{"formula": "Ga2ZnSiAs4", "sg": "I-42m", "case": "vacancy on the As sublattice (VAs), in the growth that favours it most", "xc": "r2SCAN with HSE06 band edges", "formation energy with Fermi level at valence band top (charge -3) [eV]": 5.94}